Calculated properties

formula & case & method & remark & adsorption energy, negative when adsorption is favourable [eV] \\
\hline
SiH$_3$(NiPr$_2$) on clean CoSi$_2$(111) with a Si-Co-Si trilayer termination & associative (non-dissociative) adsorption at 0.91 nm⁻² & vdW-DF2 & not checked against measurements; at best metastable, as a reacted form is lower in r2SCAN+rVV10 & -0.49 \\